Calculated properties

Calculations on a free-standing (011) slab of antipolar orthorhombic (Pbca) HfO2 with 12 cation layers (10.0 x 5.2 x 5.0 Å reference cell for hkl, uncovered surfaces) with r2SCAN+rVV10 (remark: not checked against measurements) yield a CN_eff (cation layer 1 from the surface, two-face average) of 4.8, a CN_eff (cation layer 2 from the surface, two-face average) of 6.25, a CN_eff (cation layer 3 from the surface, two-face average) of 6.8, a CN_eff (cation layer 4 from the surface, two-face average) of 6.8, a CN_eff (cation layer 5 from the surface, two-face average) of 6.9 and a CN_eff (cation layer 6 from the surface, two-face average) of 6.9.